Simulation summary

- α-cristobalite SiO2(101) with 4.9 single silanols per nm², etch step (*O)2SiF2 + HF(g) + NH3(g) → (*O)SiF3 + *OH + NH3(g) (HF breaking the Si-O back bond, with NH3 as the proton's relay; once the site has reacted with 1 HF), 1.63 nm² cell: transition-state theory on rev-vdW-DF2//r²SCAN+rVV10 (remark: r2SCAN+rVV10 missed its lab check on barriers; a higher saddle may lie on the way; the products lie above the transition state) log10 of the kinetic constant in s⁻¹ for the adsorbed molecule passing over the barrier at 25 °C 1.8, log10 of the kinetic constant in s⁻¹ for the adsorbed molecule passing over the barrier at 250 °C 6.7, log10 of the kinetic constant in s⁻¹ for the adsorbed molecule passing over the barrier at 600 °C 9.3